Computed values

Al3Ga4As7 [C2, No. 5], ordered, space group C2, 48% unlike pairs by PBEsol → energy relative to the C2 order with 62% unlike pairs -0.702 meV/atom